DFT results

tetragonal strontium titanate, H$_{i}$ (q = 0) defect, supercell of 40 atoms / PBEsol (remark: doubtful) / total spin magnetic moment of the cell: 0.354 Bohr magnetons / maximum atom-resolved spin moment: 0.046 Bohr magnetons
α-nickel molybdate (space group C2/m, monoclinic), As$_{Ni}$ defect (site 2 of 2), 1 out of 4 / r²SCAN / total spin magnetic moment of the cell: 5 Bohr magnetons / maximum atom-resolved spin moment: 1.652 Bohr magnetons
Al$_7$InP$_3$As$_5$ (space group Cm, monoclinic), V$_{As}$ (q = 0) defect (site 3 of 5), supercell of 48 atoms / PBEsol / total spin magnetic moment of the cell: 1 Bohr magnetons / maximum atom-resolved spin moment: 0.081 Bohr magnetons
SrHOCl (space group P6$_3$mc, hexagonal), Te$_{Cl}$ defect, 1 out of 8 / PBEsol / total spin magnetic moment of the cell: 1 Bohr magnetons / maximum atom-resolved spin moment: 0.448 Bohr magnetons
zinc-blende gallium nitride, Ni$_{Ga}$ defect, 1 out of 16 / r²SCAN / total spin magnetic moment of the cell: 3 Bohr magnetons / maximum atom-resolved spin moment: 1.750 Bohr magnetons
stannite Cu2ZnSiTe4 (space group I-42m), Co substituting for Zn, 1 in 4 / r²SCAN / total spin magnetic moment of the cell: 3 Bohr magnetons / maximum atom-resolved spin moment: 2.286 Bohr magnetons
HgZn4S2Te3 (space group Cm), Sb substituting for Zn (site 1 of 4), 1 in 12 / PBEsol (remark: doubtful: the moment doesn't fit the electron count, so bands are partly filled on this k-mesh) / total spin magnetic moment of the cell: 0.795 Bohr magnetons / maximum atom-resolved spin moment: 0.175 Bohr magnetons
K3AuSe2 (space group R-3c), neutral Au vacancy, 24-atom cell / PBEsol / total spin magnetic moment of the cell: 1 Bohr magnetons
In$_7$Pt$_3$ (space group Im$\bar{3}$m, cubic), vanadium replacing indium (4-fold site), 1 out of 28 / HSE12s (remark: doubtful) / total spin magnetic moment of the cell: 3.097 Bohr magnetons
Cs2AgNbSe4 (space group Fddd), W substituting for Nb, 1 in 4 / r²SCAN+D3(BJ)-ATM / total spin magnetic moment of the cell: 1 Bohr magnetons / maximum atom-resolved spin moment: 0.613 Bohr magnetons
TiTlCs$_2$Cl$_6$ (space group Fm$\bar{3}$m, cubic), Pt$_{Ti}$ defect, 1 out of 4 / r²SCAN (remark: doubtful: the cell's symmetry or starting geometry may have kept it from a lower structure) / total spin magnetic moment of the cell: 4 Bohr magnetons / maximum atom-resolved spin moment: 0.832 Bohr magnetons
InGa2Al4N7 (space group R3m), neutral Ga vacancy (site 1 of 2), 42-atom cell / r²SCAN+D4 / total spin magnetic moment of the cell: 3 Bohr magnetons / maximum atom-resolved spin moment: 0.593 Bohr magnetons